crystal, symmetry, case, functional, remark, result
trigonal B4NP2Sb, "P3m1, no. 156", -, HSE06, without LO-TO splitting, top zone-centre optical mode 959 cm-1
cubic Cs2NaCdF6, "Fm-3m, no. 225", +1.2% biaxial strain in the (001) plane, HSE06, -, calculated energy gap 0.00 eV